| Formula | Space group | Theory | Remark | ΔH<sub>f</sub> [eV per atom] |
|---|---|---|---|---|
| Fe7Co | Pmmm | rVV10 | - | -0.01 |
| C<sub>2</sub>Si<sub>3</sub> | Imma, orthorhombic | r2SCAN | - | 0.38 |
| Cu2ZnGa2S5 | Cm | WC | doubtful: it includes the strain energy of another functional's geometry | -0.62 |
| Pb<sub>2</sub>IrO<sub>4</sub> | P4/mmm, tetragonal | SevenNet-0 (machine-learned potential) | - | -0.80 |
| HfZrTiSe<sub>6</sub> | Cm, monoclinic | r2SCAN+rVV10 | - | -1.47 |
| ordered Mg<sub>0.5</sub>Zn<sub>1.5</sub>La | P4/mmm, tetragonal | rev-vdW-DF2 | doubtful: it includes the strain energy of another functional's geometry | -0.23 |
| MgZn<sub>2</sub>HgSe<sub>4</sub> | Aem2, orthorhombic | PBEsol | - | -0.68 |
| Ti<sub>7</sub>GaN<sub>2</sub> | Fm-3m, cubic | MACE-MPA-0 (machine-learned potential) | - | -0.90 |
| ordered CdS<sub>0.6</sub>Te<sub>0.4</sub> | Imm2, orthorhombic | HSE06 | - | -0.65 |
| Sn<sub>2</sub>Re<sub>2</sub>Se<sub>5</sub>Te<sub>3</sub> | P3m1, trigonal | GAM | doubtful: it includes the strain energy of another functional's geometry | 0.30 |
| Nb4Ru4CN3 | P-1 | HSE06 | doubtful: it includes the strain energy of another functional's geometry | -0.63 |
| ordered V<sub>3</sub>Al<sub>0.5</sub>Ga<sub>0.5</sub> | Amm2, orthorhombic | LAK | doubtful: it includes the strain energy of another functional's geometry | -0.22 |
| HfZr<sub>4</sub>Zn | P4/mmm, tetragonal | PET-OMat-S (machine-learned potential) | - | -0.07 |
| NaTlRuF<sub>6</sub> | F-43m, cubic | SevenNet-l3i5 (machine-learned potential) | - | -2.01 |
| Fe<sub>10</sub>CoPt | P-1, triclinic | PET-OMat-S (machine-learned potential) | - | -0.04 |
| Sc<sub>3</sub>BiTe<sub>2</sub> | Immm, orthorhombic | r2SCAN | - | -1.15 |